Simulation summary

Ca3YZn4 [Amm2] was studied in r2SCAN meta-GGA, where its ρ_calc equals 3.88 g/cm³, its decomposition energy ΔEd (compound minus competing phases) equals 44 meV/atom, its cohesive energy of the solid equals 2.28 eV per atom and its D(EF) equals 0.88 per eV per atom.
LiBaSb [P63/mmc] was studied in HSE06 hybrid DFT, where its net magnetization equals 0.0 μB per atom.
Within r2SCAN meta-GGA, Pd2AuHg [#225] is found to have an average volume per atom of 17 Å3/atom.
Within HSE06 hybrid DFT, ordered ZnSe0.2S0.8 [#119] is found to have a calculated bandgap energy of 3.0 eV.
HfTe [P4/nmm] was studied in r²SCAN+rVV10, where its bulk modulus B0 equals 54 GPa.
Na2PbO3 (sodium metaplumbate) [#15] was studied in HSE06 hybrid DFT, where its calculated Eg^dir equals 2.13 eV, its calculated band-gap energy (incl. SOC) equals 1.90 eV, its ρ_calc equals 6.55 g/cm³ and its decomposition energy ΔEd (compound minus competing phases) equals 46 meV/atom.
Within r2SCAN meta-GGA, Li3MgGa2 [C2/m] is found to have a modulus of rigidity (G) of 16 GPa and a Young's modulus E of 42 GPa.
AlS (aluminium monosulfide) [#194] was studied in r²SCAN+rVV10, where its phononic thermal conductivity κph parallel to the crystallographic a axis at 300 K from the BTE at the r2SCAN level equals 57.90 W m⁻¹ K⁻¹, its lattice thermal conductivity along the b axis at 300 K (BTE, r2SCAN) equals 57.90 W m⁻¹ K⁻¹, its lattice thermal conductivity along [001] at 300 K obtained by solving the BTE with r2SCAN force constants equals 3.05 W m⁻¹ K⁻¹, its mean free path above which phonons carry half of the heat at 300 K (Boltzmann transport, r²SCAN) equals 115.7 nm, its average lattice thermal conductivity κL at 300 K without isotope scattering (Boltzmann transport equation, r2SCAN) equals 40.45 W m⁻¹ K⁻¹ and its relative weight of four-phonon processes in the scattering of heat-conducting phonons at 300 K (r2SCAN Boltzmann transport) equals 10.0 %.
Er6MnTe2 [#189] was studied in r2SCAN meta-GGA (remark: 4f moments left out), where its max. atomic moment equals 3.38 μB, its magnetic polarization J equals 0.05 T, its magnitude of the spin polarisation of the Fermi-level density of states equals 22 % and its energy by which FM order is favored over the best competing order equals 42 meV per magnetic atom.
thortveitite-type manganese(II) pyrovanadate was studied in r²SCAN+U, where its modulus of rigidity (G) equals 34 GPa and its Young's modulus E equals 92 GPa.
2H-TaSe2 [P63/mmc] was studied in r²SCAN, intrinsic part, bands filled at 300 K, where its SHC for spin along the spin-current direction (r2SCAN) equals 128 ħ/e S/cm and its r2SCAN SHC equals -96 ħ/e S/cm.
When GaAs (F-43m) is measured, the Young's modulus is 123 GPa. When GaAs (phase not stated) is measured, the shear modulus is 46.6 GPa (isotropic average). 2H-gallium monoarsenide was studied in r²SCAN+rVV10, where its modulus of rigidity (G) equals 47 GPa and its Young's modulus E equals 117 GPa.
Within r2SCAN meta-GGA, LuScN2(10-14) [#166] is found to have a VBM depth below vacuum of 3.4 eV.
SrAg2 [Imma] was studied in phonons alone in r²SCAN, at 300 K, where its r2SCAN electron mean free path at 300 K, including any spin-orbit correction equals 19.2 nm and its resistivity due to electron-phonon scattering at 300 K equals 10.16 μΩ-cm.
Within DFT (PBEsol), BaSmAl4 [#216] is found to have an electron-phonon-coupling-weighted log-average phonon energy of 14.0 meV, a clean-limit London penetration depth of 60 nm, a superconducting coherence length in the clean limit of 524 nm and a product λ⟨ω²⟩ of EPC constant and mean square phonon frequency of 166 meV².
Within r2SCAN meta-GGA, ZrNb5C4 [#12] is found to have a London magnetic penetration depth of the defect-free crystal (r2SCAN plus any SOC correction) of 79 nm, a ξ0 (clean limit, r2SCAN + any SOC correction) of 421 nm, a r2SCAN λ⟨ω²⟩ with spin-orbit correction where applied of 591 meV² and an electron-phonon-coupling-weighted log-average phonon energy of 21.9 meV.
CuMg2AlSe4 [#31] (temperature: 300) was studied in r2SCAN meta-GGA, where its lattice thermal conductivity along [001] at 300 K obtained by solving the BTE with r2SCAN force constants equals 4.99 W m⁻¹ K⁻¹ and its increase in κL from natural abundance to isotopically pure at 300 K in r2SCAN equals 1.37 %.
Sc3In2Se6 [C2/m] was studied in r²SCAN+rVV10, where its ΔHf equals -1.5 eV per atom.
NiIr3 [#139] was studied in r²SCAN+rVV10, where its ρ_calc equals 19.83 g/cm³, its decomposition energy ΔEd (compound minus competing phases) equals 22 meV/atom, its cohesive energy of the solid equals 6.91 eV per atom and its D(EF) equals 0.99 per eV per atom.
Within r2SCAN meta-GGA, the (100) face of Rb2AlF5 (dirubidium pentafluoroaluminate) [#123] is found to have a surface energy of 0.3 J m-2.
Within Boltzmann equation in r²SCAN, Al2Te3 (dialuminum tritelluride) [#9] is found to have a wave-like tunneling fraction of the lattice thermal conductivity at 300 K from the Boltzmann transport equation with r2SCAN of 1.59 %, a κL,max/κL,min (r2SCAN, 300 K) of 1.59, a lowest directional κL at 300 K (r2SCAN) of 2.68 W m⁻¹ K⁻¹, a r2SCAN average phonon linewidth-to-frequency ratio at 300 K of 0.9 % and a direction-averaged lattice contribution to the thermal conductivity at 300 K from Boltzmann transport theory at the r2SCAN level of 3.27 W m⁻¹ K⁻¹.
Within r²SCAN+U, MgHfBr6 [#146] is found to have an average volume per atom of 32 Å3/atom.
YFeCo3B [#191] was studied in phonons alone in PBEsol, with the spins held in order, at 300 K, where its electron MFP for e-ph scattering ℓe-ph(300 K) equals 2.2 nm and its resistivity due to electron-phonon scattering at 300 K equals 143.37 μΩ-cm.
ordered Sn0.125Si0.875 [#215] (wavelength: 580, thickness: 600, diameter: 10, bias: 0.5, gap: HSE06, bands: semilocal, shift: 0.28) was studied in HSE06, with r²SCAN's spin-orbit correction and a shift set by hand (remark: with an input set by hand), where its calculated energy gap of the photodiode's absorbing layer equals 0.94 eV.